Computed values

Calculations on B8Mg2Na2Tb3Zr2 (space group P-3m1) with r²SCAN (remark: 4f levels left out) yield a calculated band-gap energy of 0.0 eV.
With HSE06, we obtain for BaH2ILaO (space group P4/nmm) a calculated band-gap energy of 4.0 eV.
Calculations on CsTaW6S14 (space group P-6) with HSE06 yield a calculated band-gap energy of 2.3 eV.
With HSE06, we obtain for CuNb5O20Sc4 (space group P2/c) a calculated band-gap energy of 2.2 eV.
With G0W0 with spin-orbit coupling, we obtain for TaS2Cl2 (space group P-1) a calculated band-gap energy of 3.1 eV.
With r²SCAN+rVV10, we obtain for F2NTa (space group Pnma) a calculated band-gap energy of 2.0 eV.
Experiment gives CuWO4 (P-1) a band gap of 2.3 eV. With HSE06, we obtain for triclinic cupric tungstate a calculated band-gap energy of 3.5 eV.
With HSE06, we obtain for Pb2BeSi2O7 (space group C2/c) a calculated band-gap energy of 4.5 eV.
With r²SCAN, we obtain for NbW2B (space group Cmcm) a calculated band-gap energy of 0.0 eV.
With HSE06, we obtain for SrCaF4 (space group P4/mmm) a calculated band-gap energy of 9.1 eV.
With HSE06, we obtain for AlCa4NaO24Sn3Te4 (space group P312) a calculated band-gap energy of 4.8 eV.
Calculations on KAg3Ru2(SO4)6 (space group P-1) with HSE06 yield a calculated band-gap energy of 1.7 eV.
Calculations on NbO6Rb2Ta (space group P4mm) with HSE06 yield a calculated band-gap energy of 3.2 eV.
With DD-RSH-CAM with spin-orbit coupling, we obtain for orthorhombic calcium zirconium trioxide (space group Pnma) a calculated band-gap energy of 7.0 eV.
Calculations on Li5Mn6O16 (space group R32) with r²SCAN yield a calculated band-gap energy of 0.0 eV.
Calculations on H2O4SiZn (space group P2/c) with r²SCAN+D4 yield a calculated band-gap energy of 4.1 eV.
As measured, Ga2O3 (β, C2/m) has a band gap of 4.6 eV. With r²SCAN, we obtain for β-Ga2O3 (space group C2/m) (no spin) a calculated band-gap energy of 3.0 eV.
With HSEsol, we obtain for Pb15GdPS15 (space group I4mm) a calculated band-gap energy of 0.7 eV.
Calculations on As4BrC12F31N12 (space group P1) with an optimally tuned hybrid with spin-orbit coupling yield a calculated band-gap energy of 8.2 eV.
With r²SCAN, we obtain for Ba6GdKO32Sr8 (space group P1) a calculated band-gap energy of 3.3 eV.
With r²SCANh, we obtain for Mg23N16Pt (space group P1) a calculated band-gap energy of 1.4 eV.
Calculations on N3NaZr2 (space group P-3m1) with HSE06 yield a calculated band-gap energy of 2.8 eV.
Calculations on Gd7HO15Sc8Sr (space group Cm) with HSE06 yield a calculated band-gap energy of 0.8 eV.
With r²SCAN, we obtain for DyPt3Si2 (space group C2/m) (remark: 4f levels left out) a calculated band-gap energy of 0.0 eV.
Calculations on Al2F8Pd (space group C2/m) with HSE06 yield a calculated band-gap energy of 3.9 eV.
With r²SCAN0, we obtain for Ba7Br48Ca16Cd (space group P31m) a calculated band-gap energy of 5.5 eV.
Calculations on Ba4OSb2 (space group I4mm) with an optimally tuned hybrid with spin-orbit coupling yield a calculated band-gap energy of 1.2 eV.
With HSE06, we obtain for CuInO8W2 (space group C2/c) a calculated band-gap energy of 2.1 eV.
With HSE06, we obtain for O4ScY (space group Cm) a calculated band-gap energy of 5.5 eV.
Calculations on ScTa4C5 (space group I4/m) with r²SCAN yield a calculated band-gap energy of 0.0 eV.
Measurements on CdGa2Se4 (I-4) find a band gap of 2.43 eV (single crystal, photoelectric measurements). Calculations on cadmium selenogallate (space group R3) with HSE06 yield a calculated band-gap energy of 2.4 eV.
Calculations on KLa12MoO24Sn2 (space group R-3) with HSE06 yield a calculated band-gap energy of 2.5 eV.